{"formula": "trigonal ScHfTaO₆", "sg": "P3̄1c", "xc": "HSE06", "computed minimum direct band gap [eV]": 5.396, "hole effective mass (harmonic mean over directions) [m_0]": 1.095}
{"formula": "orthorhombic H₃GaNF₃", "sg": "Aem2", "case": "(010)-plane biaxial strain: +1.5%", "xc": "HSE06@PBE", "computed minimum direct band gap [eV]": 7.608}